First-principles data

Within LDA (VWN), FeGe$_{2}$ in Fmmm is found to have a density of states within about 0.4 eV of the Fermi energy of 0.539 states/eV per atom and a maximum local spin moment of 1.321 Bohr magnetons. In experiments on FeGe2 (I4/mcm), the ordered moment is 1 μB (for Fe, 4.2 K, approximate).

Within PBEsol, TaMnB$_{4}$ in Pmmm is found to have a density of states within about 0.4 eV of the Fermi energy of 0.391 states/eV per atom and a maximum local spin moment of 1.974 Bohr magnetons.

Within PBE, LiNbS$_{2}$ in P-6m2 ((0001) plane strained biaxially by -1.5%) is found to have a density of states within about 0.4 eV of the Fermi energy of 0.328 states/eV per atom, an elastic strain energy of 4.165 meV atom⁻¹ and a mean in-plane normal stress in the tension-positive convention of -2.692 GPa.

Within PBE, Ti3ZrNb2N6 in P3m1 (at 12 GPa) is found to have a density of states within about 0.4 eV of the Fermi energy of 0.419 states/eV per atom.

Mn$_{2}$FeCo$_{3}$Ni$_{6}$ in Pmm2 ((001) plane strained biaxially by -0.8%) was studied in PBE, where its density of states within about 0.4 eV of the Fermi energy equals 1.076 states/eV per atom, its spin polarization near E$_{F}$ equals -15.51 %, its maximum local spin moment equals 3.029 Bohr magnetons, its elastic strain energy equals 1.176 meV atom⁻¹ and its mean in-plane normal stress in the tension-positive convention equals -1.919 GPa.

Ti2PdNiSi2 in P21/m was studied in PBE (remark: doubtful: the average over energy may be far from the value at the Fermi level itself, and can even change the other way), where its density of states within about 0.4 eV of the Fermi energy equals 0.535 states/eV per atom.

HfW$_{2}$Mo$_{3}$N$_{6}$ in P-3m1 was studied in PBEsol, where its density of states within about 0.4 eV of the Fermi energy equals 0.392 states/eV per atom.

Within PBEsol, La$_{2}$TiAl$_{3}$O$_{9}$ in Cmmm (under 3 GPa) is found to have a density of states within about 0.4 eV of the Fermi energy of 0.172 states/eV per atom, a spin polarization near E$_{F}$ of 99.17 % and a maximum local spin moment of 0.944 Bohr magnetons.

Within PBEsol, InAuO in P-42m (under 6 GPa) is found to have a density of states within about 0.4 eV of the Fermi energy of 0.221 states/eV per atom.

Within PBEsol, NbMo$_{3}$N$_{4}$ in P-6m2 (P-6m2 chemical order, 12% hetero-pairs) is found to have a density of states within about 0.4 eV of the Fermi energy of 0.455 states/eV per atom.

CaMgCuS$_{3}$ in P-62c was studied in WC (remark: doubtful), where its density of states within about 0.4 eV of the Fermi energy equals 0.515 states/eV per atom.

Ga5SbP2As4 in R3 was studied in PBE, where its density of states within about 0.4 eV of the Fermi energy equals 0.181 states/eV per atom.

VHfTaC3 in P3m1 was studied in PBE, where its density of states within about 0.4 eV of the Fermi energy equals 0.338 states/eV per atom and its energy measured from that of the P-3m1 ordering with an unlike-pair fraction of 33% equals -1.318 meV atom⁻¹.

RuCo2NiSi8 in C2/m was studied in MS2, where its density of states within about 0.4 eV of the Fermi energy equals 0.335 states/eV per atom.

Within r²SCAN, HfZr3Se8 in Pmmm (remark: doubtful) is found to have a density of states within about 0.4 eV of the Fermi energy of 0.286 states/eV per atom.

ScB$_{3}$P$_{4}$ in Amm2 was studied in rVV10, where its density of states within about 0.4 eV of the Fermi energy equals 0.237 states/eV per atom.

Ce$_{2}$Ru$_{3}$Pt$_{3}$B$_{4}$ in P6/mmm (-0.75% uniaxial deformation along [0001]) was studied in PBEsol (remark: doubtful), where its density of states within about 0.4 eV of the Fermi energy equals 0.941 states/eV per atom, its spin polarization near E$_{F}$ equals 23.46 % and its maximum local spin moment equals 0.379 Bohr magnetons.

Ta2NbWO8 in P2/m was studied in r²SCAN, where its density of states within about 0.4 eV of the Fermi energy equals 0.426 states/eV per atom.

La$_{2}$Zn$_{17}$ in R-3m was studied in PBEsol, where its density of states within about 0.4 eV of the Fermi energy equals 0.276 states/eV per atom.

Nb3ReS4Se4 in P3m1 was studied in r²SCAN, where its density of states within about 0.4 eV of the Fermi energy equals 0.644 states/eV per atom.

Within LDA, Y$_{3}$Pd$_{4}$ in R-3 (under 4 GPa) is found to have a density of states within about 0.4 eV of the Fermi energy of 0.491 states/eV per atom.

WHf3O8 in C2/m was studied in SCAN, where its density of states within about 0.4 eV of the Fermi energy equals 0.495 states/eV per atom.

Within r2SCAN+rVV10, W$_{2}$MoNbSe$_{8}$ in P3m1 (under 4 GPa) is found to have a density of states within about 0.4 eV of the Fermi energy of 0.204 states/eV per atom.

Nb$_{3}$WO$_{8}$ in Cmmm (under 9 GPa) was studied in r²SCAN, where its density of states within about 0.4 eV of the Fermi energy equals 0.402 states/eV per atom.

Within PBE, HfCo4Al8 in I4/mmm is found to have a density of states within about 0.4 eV of the Fermi energy of 0.649 states/eV per atom.

Within PBE, W$_{2}$TiVO$_{8}$ in Pmmm (under biaxial strain of +3% in the (001) plane, other dimensions fixed) (remark: doubtful) is found to have a density of states within about 0.4 eV of the Fermi energy of 0.687 states/eV per atom, an elastic strain energy of 35.62 meV atom⁻¹ and a mean in-plane normal stress in the tension-positive convention of 16.40 GPa.

Within r²SCAN, ZnNi$_{2}$O$_{4}$ in Imma is found to have a density of states within about 0.4 eV of the Fermi energy of 0.417 states/eV per atom, a spin polarization near E$_{F}$ of -0.62 % and a maximum local spin moment of 1.259 Bohr magnetons.

Within r2SCAN+rVV10, Zr$_{2}$TiMoTe$_{8}$ in P2/m is found to have a density of states within about 0.4 eV of the Fermi energy of 0.513 states/eV per atom.

Within PBE, Ti2VMoSi8 in C222 (+6.75% shear strain between [100] and [001]) is found to have a density of states within about 0.4 eV of the Fermi energy of 0.378 states/eV per atom, an elastic strain energy of 24.36 meV atom⁻¹ and a τ of 8.357 GPa.

Ba3ZrNb2O9 in P4/mmm was studied in PW91, where its density of states within about 0.4 eV of the Fermi energy equals 0.185 states/eV per atom.

GaSb in Pmmn (with the lattice vectors of InSb) was studied in PBE, where its density of states within about 0.4 eV of the Fermi energy equals 0.529 states/eV per atom and its frequency of the highest optical mode at Γ in the computed cell equals 88.54 1/cm.

W$_{2}$Nb$_{2}$Se$_{3}$Te$_{5}$ in P3m1 was studied in rev-vdW-DF2 (remark: doubtful), where its density of states within about 0.4 eV of the Fermi energy equals 0.472 states/eV per atom.